First-principles data

Task: estimate the SevenNet-l3i5 (machine-learned potential) result for Ni₃Os (I4/mmm, tetragonal).
Answer: bulk modulus 331 GPa

Task: estimate the r2SCAN result for Na2VO3 (Cmc21) (on the lattice of Na2SiO3).
Answer: mean distance to the nearest neighbour 1.898 Å and mean distance from the V site to its 4 nearest neighbours 1.792 Å

Task: estimate the LDA result for Tl₃Mg (P6₃/mmc, hexagonal) (+1.5% uniaxial strain along [11-20]).
Answer: lattice constant c 5.353 Å, density 10.50 g/cm³, mean distance to the nearest neighbour 3.253 Å, shortest distance from Mg to its first shell of neighbours 3.257 Å, longest distance from Mg to its first shell of neighbours 3.351 Å and mean transverse strain -0.724 %

Q: What does PBEsol give for NbSb2 (C2/m) (+1.6% biaxial strain in the (010) plane, other dimensions held)?
A: The energy relative to the unstrained cell is 8.964 meV/atom and the mean in-plane stress, positive in tension is 4.042 GPa.